DFT results

With DFT-PBEsol, we obtain for Al_Zn in MgZnSiO4 [I2_12_12_1] (1 in 4) (remark: doubtful) a total spin moment m_s of the cell of 0.281 μ_B and a highest spin magnetic moment among all atomic sites of 0.037 μ_B.
With DFT-r2SCAN, we obtain for Au_Zn (6-fold site) in Zn2TiO4 [P4_322] (1 in 8) a total spin moment m_s of the cell of 0.999 μ_B and a highest spin magnetic moment among all atomic sites of 0.499 μ_B.
With DFT-r2SCAN, we obtain for V_N^{×} (next to 2 Si) in Sn3Si3N8 [P-6] (28-atom cell) (remark: doubtful) a total spin moment m_s of the cell of 0.333 μ_B and a highest spin magnetic moment among all atomic sites of 0.046 μ_B.
Calculations on Ge_N (next to 1 Ga and 3 In) in InGaAlN3 [P3m1] (1 in 18) with HSE06+D3(BJ) (remark: doubtful) yield a total spin moment m_s of the cell of 0.005 μ_B and a highest spin magnetic moment among all atomic sites of 0.002 μ_B.
Calculations on V_In^{×} (next to 1 As and 3 Sb) in In3Ga2As3Sb2 [Cm] (30-atom cell) with PBEsol+D3 (remark: doubtful) yield a total spin moment m_s of the cell of 0.946 μ_B.
Calculations on a neutral Zn vacancy (site 2 of 4) in Mg3Zn4O7 [R3m] (42-atom cell) with vdW-DF-cx yield a total spin moment m_s of the cell of 1.987 μ_B and a highest spin magnetic moment among all atomic sites of 0.397 μ_B.
Calculations on Ge_Ga (next to 4 As) in InGaPAs [P3m1] (1 in 9) with PBE+D3(BJ) (remark: doubtful) yield a total spin moment m_s of the cell of 0.256 μ_B and a highest spin magnetic moment among all atomic sites of 0.027 μ_B.
With DFT-r2SCAN, we obtain for Mn substituting for Mo in W2MoSi6 [C222] (1 in 4) (remark: doubtful: the moment doesn't fit the electron count, so bands are partly filled on this k-mesh) a total spin moment m_s of the cell of 1.15 μ_B and a highest spin magnetic moment among all atomic sites of 1.846 μ_B.
With DFT-r2SCAN, we obtain for V_Be^{×} in RbBe2BO3F2 [R32] (36-atom cell) a total spin moment m_s of the cell of 2 μ_B and a highest spin magnetic moment among all atomic sites of 0.370 μ_B.
Calculations on Mg substituting for Al (site 3 of 3) in GaAl3N4 [Pm] (1 in 12) with DFT-PBEsol (remark: doubtful) yield a total spin moment m_s of the cell of 0.344 μ_B and a highest spin magnetic moment among all atomic sites of 0.051 μ_B.
With DFT-PBEsol, we obtain for V_Cl^{×} in FeAsCl [Pmn2_1] (24-atom cell) (remark: doubtful: the moment doesn't fit the electron count, so bands are partly filled on this k-mesh) a total spin moment m_s of the cell of 0.778 μ_B and a highest spin magnetic moment among all atomic sites of 0.453 μ_B.
With DFT-PBE, we obtain for Ge_Ga in Al2GaNP2 [P3m1] (1 in 4) (remark: doubtful) a total spin moment m_s of the cell of 0.099 μ_B and a highest spin magnetic moment among all atomic sites of 0.021 μ_B.
With DFT-r2SCAN, we obtain for V_Ga^{×} (site 4 of 4) in Ga2AlAs3 [P1] (24-atom cell) (remark: doubtful) a total spin moment m_s of the cell of 0.477 μ_B and a highest spin magnetic moment among all atomic sites of 0.086 μ_B.
Calculations on As_S (site 1 of 3) in Cd2SSe [P1] (1 in 6) with DFT-PBEsol (remark: doubtful) yield a total spin moment m_s of the cell of 0.441 μ_B and a highest spin magnetic moment among all atomic sites of 0.093 μ_B.
Calculations on V_Na^{×} in alpha-NaAlO2 (52-atom cell) with DFT-PBE (remark: doubtful: the moment doesn't fit the electron count, so bands are partly filled on this k-mesh) yield a total spin moment m_s of the cell of 0.522 μ_B and a highest spin magnetic moment among all atomic sites of 0.029 μ_B.
With PBE+rVV10L, we obtain for Bi_S^{×} (site 3 of 3) in Bi4S3Te3 [Cm] (30-atom cell) (remark: doubtful) a total spin moment m_s of the cell of 0.274 μ_B and a highest spin magnetic moment among all atomic sites of 0.037 μ_B.